Simulation summary

According to scalar-relativistic MP2, an isolated Mo⁰–Sn⁰ atom pair (vs. Ecm, classical scattering on the repulsive part of V(r), lowest state found) (remark: not checked against measurements; less sure, as one determinant describes the pair poorly) has a momentum-transfer cross section (at 100 eV) of 5.31 Å², a momentum-transfer cross section (at 300 eV) of 3.34 Å², a momentum-transfer cross section (at 1000 eV) of 1.87 Å² and a momentum-transfer cross section (at 3000 eV) of 1.02 Å².
According to scalar-relativistic ωB97M-V, an isolated He⁰–Sb⁰ atom pair (vs. Ecm, classical scattering on the repulsive part of V(r), lowest state found) (remark: not checked against measurements) has a momentum-transfer cross section (at 100 eV) of 1.82 Å², a momentum-transfer cross section (at 300 eV) of 0.900 Å², a momentum-transfer cross section (at 1000 eV) of 0.363 Å² and a momentum-transfer cross section (at 3000 eV) of 0.135 Å².
At the scalar-relativistic PBE0 level, an isolated V⁰–Ag⁰ atom pair (vs. Ecm, classical scattering on the repulsive part of V(r), lowest state found) (remark: not checked against measurements) shows a momentum-transfer cross section (at 100 eV) of 4.03 Å², a momentum-transfer cross section (at 300 eV) of 2.49 Å², a momentum-transfer cross section (at 1000 eV) of 1.38 Å² and a momentum-transfer cross section (at 3000 eV) of 0.721 Å².
At the scalar-relativistic ωB97M-V level, an isolated N⁰–Si⁰ atom pair (vs. Ecm, classical scattering on the repulsive part of V(r), lowest state found) (remark: not checked against measurements) shows a momentum-transfer cross section (at 100 eV) of 1.96 Å², a momentum-transfer cross section (at 300 eV) of 0.980 Å² and a momentum-transfer cross section (at 1000 eV) of 0.410 Å².
According to scalar-relativistic r2SCAN, an isolated Cd⁰–Pt⁰ atom pair (vs. Ecm, classical scattering on the repulsive part of V(r), lowest state found) (remark: not checked against measurements) has a momentum-transfer cross section (at 100 eV) of 5.55 Å², a momentum-transfer cross section (at 300 eV) of 3.65 Å², a momentum-transfer cross section (at 1000 eV) of 2.11 Å² and a momentum-transfer cross section (at 3000 eV) of 1.19 Å².
At the scalar-relativistic Hartree-Fock level, an isolated pair of neutral Rb and Cd atoms (lowest electronic state found, classical scattering by the repulsive part of the potential, by centre-of-mass energy) (remark: not checked against measurements) shows a momentum-transfer cross section (at 100 eV) of 5.09 Å², a momentum-transfer cross section (at 300 eV) of 3.15 Å², a momentum-transfer cross section (at 1000 eV) of 1.78 Å² and a momentum-transfer cross section (at 3000 eV) of 0.926 Å².
At the scalar-relativistic Hartree-Fock level, an isolated Si⁰–P⁰ atom pair (vs. Ecm, classical scattering on the repulsive part of V(r), lowest state found) (remark: not checked against measurements) shows a momentum-transfer cross section (at 100 eV) of 2.94 Å², a momentum-transfer cross section (at 300 eV) of 1.54 Å², a momentum-transfer cross section (at 1000 eV) of 0.706 Å² and a momentum-transfer cross section (at 3000 eV) of 0.283 Å².
According to scalar-relativistic LDA, an isolated Mn⁰–Zr⁰ atom pair (vs. Ecm, classical scattering on the repulsive part of V(r), lowest state found) (remark: not checked against measurements) has a momentum-transfer cross section (at 100 eV) of 3.48 Å², a momentum-transfer cross section (at 300 eV) of 2.31 Å², a momentum-transfer cross section (at 1000 eV) of 1.33 Å² and a momentum-transfer cross section (at 3000 eV) of 0.683 Å².
At the scalar-relativistic r2SCAN level, an isolated Nb⁰–Rh⁰ atom pair (vs. Ecm, classical scattering on the repulsive part of V(r), lowest state found) (remark: not checked against measurements) shows a momentum-transfer cross section (at 100 eV) of 4.43 Å², a momentum-transfer cross section (at 300 eV) of 2.99 Å², a momentum-transfer cross section (at 1000 eV) of 1.76 Å² and a momentum-transfer cross section (at 3000 eV) of 0.942 Å².
At the scalar-relativistic r2SCAN level, an isolated In⁰–Xe⁰ atom pair (vs. Ecm, classical scattering on the repulsive part of V(r), lowest state found) (remark: not checked against measurements) shows a momentum-transfer cross section (at 100 eV) of 5.88 Å², a momentum-transfer cross section (at 300 eV) of 3.72 Å², a momentum-transfer cross section (at 1000 eV) of 2.11 Å² and a momentum-transfer cross section (at 3000 eV) of 1.13 Å².
According to scalar-relativistic CCSD(T), an isolated Sr⁰–Te⁰ atom pair (vs. Ecm, classical scattering on the repulsive part of V(r), lowest state found) (remark: not checked against measurements) has a momentum-transfer cross section (at 100 eV) of 5.76 Å², a momentum-transfer cross section (at 300 eV) of 3.48 Å², a momentum-transfer cross section (at 1000 eV) of 1.88 Å² and a momentum-transfer cross section (at 3000 eV) of 0.991 Å².
At the scalar-relativistic CCSD(T) level, an isolated P⁰–Tc⁰ atom pair (vs. Ecm, classical scattering on the repulsive part of V(r), lowest state found) (remark: not checked against measurements) shows a momentum-transfer cross section (at 100 eV) of 3.72 Å², a momentum-transfer cross section (at 300 eV) of 2.31 Å², a momentum-transfer cross section (at 1000 eV) of 1.15 Å² and a momentum-transfer cross section (at 3000 eV) of 0.555 Å².